{"compound": "V_O–H complex near the a-Al2O3/a-SiO2 interface", "system": "2.1 Å into the a-Al2O3 from interface 1", "method": "r²SCAN", "remark": "one site in one model; a metastable level in HSE06; the glass itself may hold the carrier; the passivant doesn't stay bonded at the defect; its depth differs with its charge; the same calculation in HSE06 missed its lab check", "transition level above valence band of amorphous Al2O3 (+2/+1) [eV]": 0.01}